Computed values

DFT (r2SCAN) run on yttrium oxytungstate in P4₂/mnm, #136 finished: modulus of rigidity = 73 GPa, modulus of elasticity in tension = 191 GPa